DFT results

Formula  Space group  Method  E_form [eV per atom]
Ag3AuS4Sn2Te2  P1, #1  DFT (PBEsol)  -0.14